PBEsol gives Al3PSb2 in P3m1, No. 156 ([0001] axis strained uniaxially by -1.6%) an energy relative to the unstrained cell of 2.271 meV/atom and a uniaxial stress, positive in tension of -1.699 GPa.

r²SCAN+rVV10 gives MgCd5S6 in Cm, No. 8 (biaxial ε∥ = -2.4%, (010) plane) an energy relative to the unstrained cell of 7.520 meV/atom and a mean in-plane stress, positive in tension of -2.000 GPa.

rSCAN gives CeFeGe3 in I4mm (+2% uniaxial strain along [001], other dimensions held) an energy relative to the unstrained cell of 3.224 meV/atom and a uniaxial stress, positive in tension of 3.513 GPa.

r2SCAN gives KCuCl2 in I-42d, No. 122 ((001) plane strained biaxially by +1.5%, remaining dimensions unchanged) an energy relative to the unstrained cell of 2.633 meV/atom and a mean in-plane stress, positive in tension of 1.119 GPa.

WC predicts that MgCN2 (magnesium carbodiimide) in R-3m, No. 166 ((0001) plane strained biaxially by +2%, remaining dimensions unchanged) has an energy relative to the unstrained cell of 4.527 meV/atom and a mean in-plane stress, positive in tension of 3.510 GPa.

PBEsol gives Sr5MgS6 in C2/m (-2.4% uniaxial strain along [010]) an energy relative to the unstrained cell of 3.592 meV/atom and a uniaxial stress, positive in tension of -1.917 GPa.

LDA gives LiCdPTe4 in I-4, No. 82 ([110] axis strained uniaxially by -0.8%) an energy relative to the unstrained cell of 0.091 meV/atom and a uniaxial stress, positive in tension of -0.110 GPa.

r2SCAN gives chalcopyrite copper aluminum sulfide (biaxial ε∥ = -3%, (110) plane) an energy relative to the unstrained cell of 17.11 meV/atom and a mean in-plane stress, positive in tension of -5.030 GPa.